Simulation summary

DFT (r2SCAN) run on orthorhombic Au2 La1 Sc3 (space group Pmc2₁) finished: bulk modulus B0 = 71 GPa
DFT (r2SCAN) run on triclinic H4 Li1 N2 O6 Rb1 S2 (space group P1̄) finished: bulk modulus B0 = 23 GPa
r2SCAN+U run on monoclinic Au2 Fe1 O6 Sc1 (space group C2/c) finished: bulk modulus B0 = 144 GPa
DFT (r2SCAN) run on orthorhombic Ag4 Ba3 Sr3 (space group Amm2) finished: bulk modulus B0 = 22 GPa